With revTPSS, we obtain for Zr3Mn3Sn2 [P-6m2] (remark: doubtful: it includes the strain energy of another functional's geometry) a formation energy of -0.09 eV/atom.
With GGA-PBEsol, we obtain for Ca2ScNbO6 [Pmm2] a formation energy of -3.12 eV/atom.
Calculations on Sr3Pt2O7 [C2/m] with GGA-PBE (remark: doubtful: it includes the strain energy of another functional's geometry) yield a formation energy of -1.61 eV/atom.
Calculations on TiWCu2 [Pmm2] with AM05+SOC (remark: doubtful: it includes the strain energy of another functional's geometry) yield a formation energy of 0.24 eV/atom.
With rev-vdW-DF2, we obtain for HfPdTe4 [P2/m] a formation energy of -0.47 eV/atom.
Calculations on GeSi5C6 [P3m1] with MACE-MPA-0 (machine-learned potential) yield a formation energy of -0.15 eV/atom.
With GGA-PBEsol, we obtain for Ba3Sr3Pb2S2 [P-4m2] a formation energy of -1.02 eV/atom.
With GGA-PBEsol, we obtain for MgLaTiO4 [I4mm] a formation energy of -2.68 eV/atom.
Calculations on Zn2SSe [F-43m] with PBEsol+D3(BJ) yield a formation energy of -0.63 eV/atom.
Calculations on Sc3Ti2N3O4 [I-4m2] with LDA yield a formation energy of -2.58 eV/atom.
Calculations on CoNiGeSi [Pm] with GGA-PBEsol yield a formation energy of -0.47 eV/atom.
With PBE+D3(BJ), we obtain for ordered MoS1.25Se0.75 [Pm] (Pm ordered phase, 35% dissimilar pairs) a formation energy of -0.89 eV/atom.